Q: What does r²SCAN give for As2CaMg2 in No. 164?
A: The bulk modulus B is 55 GPa.

Q: What does r2SCAN+rVV10 give for S4SeTe2Y4 in No. 12?
A: The bulk modulus B is 60 GPa.

Q: What does r2SCAN+rVV10 give for TaNiS3 in P21/m?
A: The bulk modulus B is 44 GPa.

Task: estimate the r²SCAN result for AgGa3Zr2 in No. 8.
Answer: bulk modulus B 121 GPa

Q: What does r²SCAN give for CIn2Ti4 in No. 141?
A: The bulk modulus B is 129 GPa.

Q: What does r²SCAN give for AuS4V2 in No. 44?
A: The bulk modulus B is 59 GPa.

Task: estimate the r²SCAN result for Ca3GaP3 in No. 62.
Answer: bulk modulus B 54 GPa

Q: What does r²SCAN give for Au4Ca5Pd in No. 123?
A: The bulk modulus B is 57 GPa.